DFT results

Within LDA, SnAlZn3Pt3 [No. 38] is found to have a density of states within about 0.2 eV of the Fermi level of 0.311 states/eV per atom. ordered AlP0.75As0.25 [No. 6] (+0.75% equibiaxial strain in (100)) was studied in HSE06@PBE, where its theoretical smallest direct gap equals 2.142 eV. A freestanding sheet of TaSe2 (tantalum diselenide) was studied in PBE, where its lattice constant a equals 3.502 Å, its mean distance to the nearest neighbour equals 2.611 Å and its height between the outermost atoms equals 3.305 Å. Within r²SCAN, 3R-AgInO2 (with the lattice vectors of LuAgO2) is found to have an electron effective mass of 0.31 electron masses. Within PBE, PdCo3 [No. 164] is found to have a density of states within about 0.4 eV of the Fermi level of 1.008 states/eV per atom, a spin polarisation near the Fermi level of -61.18 % and a largest spin moment on one atom of 1.944 μB. Within PET-OMat-S (machine-learned potential), Mg4As2Te [No. 187] is found to have a lowest optical phonon at the zone centre (negative if imaginary) of -136.4 cm⁻¹. Within PBE, CsAu3O2 [P-3m1] is found to have a lattice constant a of 6.177 Å, a lattice constant c of 5.253 Å, a density of 7.232 g/cm³, a mean distance to the nearest neighbour of 2.355 Å, a shortest distance from O to its first shell of neighbours of 2.042 Å and a longest distance from O to its first shell of neighbours of 2.042 Å. Within MACE-MPA-0+D3(BJ) (machine-learned potential), ordered HfS0.25Se1.75 [No. 8] (+2.4% equibiaxial strain in (100)) is found to have a volume of 25 Å³ per atom. Within PET-OMAD-S (machine-learned potential), ordered Hf0.8Zr0.2C [No. 166] (-0.75% equibiaxial strain in (0001)) is found to have an energy relative to the unstrained cell of 1.865 meV/atom and a mean in-plane stress, positive in tension of -3.298 GPa. ordered PbTi0.5Zr0.5O3 [No. 25] was studied in optB88-vdW, where its formation energy equals -2.7 eV per atom. Within LDA (VWN), moschelite (HgI) [I4/mmm] (at 1 GPa) is found to have an electron effective mass of 0.17 electron masses. Pd (palladium) was studied in PBEsol, where its density equals 12.14 g/cm³, its mean distance to the nearest neighbour equals 2.741 Å, its lattice constant a equals 3.876 Å and its mean distance from the Pd site to its 12 nearest neighbours equals 2.741 Å. When it is measured, the density is 12 g/cm³ (at STP) and a = 3.89 Å (fcc). Within HSE06@PBE, 2H-tungsten disulfide [No. 194] (uniaxial [11-20] strain of -2.25%) is found to have a theoretical smallest direct gap of 2.416 eV. Measurements on unstrained WS2 (P63/mmc) find a smallest direct gap of 1.98 eV (300 K, A exciton transition energy, exciton binding not added). MnCuSe2O6 [No. 14] was studied in PBE+U, where its magnetic moment equals 0.4 μB per atom. Within PBE, ordered W0.25Mo0.75SeTe [No. 156] is found to have a theoretical smallest direct gap of 0.908 eV. Within PBEsol, a freestanding sheet of YLaTe6 (both in-plane lattice constants changed by +1.5%) (remark: doubtful) is found to have a density of states within about 0.2 eV of the Fermi level of 0.278 states/eV per atom.